Computed values

DFT (r2SCAN) run on U6Co in I4/mcm, no. 140 finished: field gradient Vzz (Co) = 3.28 ×10²¹ V/m², field gradient's asymmetry (Co) = 0.81, quadrupole coupling size (Co) = 33.3 MHz, highest NQR line (Co) = 6.63 MHz